## Ag2InSb (No. 166)
DFT-r2SCAN results
density of states within about 0.2 eV of the Fermi energy: 0.352 states/eV per atom
⟨vF⟩: 8.794 10⁵ m/s

## MoW3N4 (No. 6)
SG4 results
density of states within about 0.2 eV of the Fermi energy: 0.696 states/eV per atom

## SnSTe (No. 156)
TASK results
density of states within about 0.2 eV of the Fermi energy: 0.232 states/eV per atom

## RuKSe2 (No. 160)
DFT-r2SCAN results
density of states within about 0.2 eV of the Fermi energy: 0.985 states/eV per atom
⟨vF⟩: 1.855 10⁵ m/s

## AgCu8 (No. 139)
optPBE-vdW results
density of states within about 0.2 eV of the Fermi energy: 0.301 states/eV per atom

## FeCoB2 (No. 38)
rMS-RPBEl results
remark: doubtful
density of states within about 0.2 eV of the Fermi energy: 0.371 states/eV per atom
⟨vF⟩: 2.441 10⁵ m/s
spin polarisation of the electronic states near the Fermi level: 30.45 %
maximum spin magnetic moment on a single atom: 1.012 μB

## V3Zn (P4/mmm), on the lattice of V3Al
DFT-HSE06 results
density of states within about 0.2 eV of the Fermi energy: 0.617 states/eV per atom
⟨vF⟩: 3.613 10⁵ m/s

## Al4GaN2Sb3 (No. 119)
SG4 results
density of states within about 0.2 eV of the Fermi energy: 0.403 states/eV per atom

## Li2PdAl (F-43m), on the lattice of Li2PdIn
DFT-r2SCAN results
density of states within about 0.2 eV of the Fermi energy: 0.390 states/eV per atom
⟨vF⟩: 8.415 10⁵ m/s

## Mg2Sr2SiGe (No. 99), [110] axis strained uniaxially by -1.5%
TM results
density of states within about 0.2 eV of the Fermi energy: 0.104 states/eV per atom
strain energy per atom: 1.065 meV atom⁻¹
uniaxial tensile stress (negative in compression): -1.276 GPa

## Mo2B3 (Imm2)
AM05 results
density of states within about 0.2 eV of the Fermi energy: 0.335 states/eV per atom

## Cu3Au-type PtMn3, [110] axis strained uniaxially by -1.2%
DFT-r2SCAN results
density of states within about 0.2 eV of the Fermi energy: 0.687 states/eV per atom
⟨vF⟩: 3.497 10⁵ m/s
spin polarisation of the electronic states near the Fermi level: -55.49 %
maximum spin magnetic moment on a single atom: 4.066 μB
strain energy per atom: -0.231 meV atom⁻¹
uniaxial tensile stress (negative in compression): -0.437 GPa
measured: unstrained PtMn3 (Cu3Au type, Pm-3m): ordered moment = 3 μB (for Mn, 77 K, atomically ordered)